DFT results

Sr$_{3}$Y$_{2}$Si$_{3}$ (space group R-3m)
functional: r2SCAN
largest atomic moment: 0.08 μB
magnetisation: 0.00 T
size of the spin polarisation at Fermi level: 2 %
lead of parallel spins over the best other order: 15 meV per magnetic atom

Cr2RuS5 (space group C2/c)
functional: r²SCAN+rVV10
largest atomic moment: 2.55 μB
magnetisation: 0.00 T
lead of parallel spins over the best other order: -2 meV per magnetic atom